Task: estimate the r²SCAN + transition-state theory result for O-site vacancy in a low-density amorphous InGaZnO4 model (5.53 g/cm³) (structure 5, 168 atoms per cell) (remark: a learned potential made the glass; not checked against measurements; corrected for the glass's own relaxation).
Answer: effective activation energy of defect diffusion, charge state +2, 100 to 400 °C 1.38 eV and log10 of the diffusion pre-exponential factor D_0 in cm²/s, charge state +2, 100 to 400 °C -1.5